{"compound": "TaW2", "space_group": "Fmmm", "system": "(001) surface, 6.8 Å film", "method": "DFT (PBE)", "density of states within about 0.2 eV of the Fermi level [states/eV per atom]": 0.921}
{"compound": "SnCdTe2", "space_group": "R-3m", "method": "SevenNet-0 (machine-learned potential)", "volume [Å³/atom]": 30.7}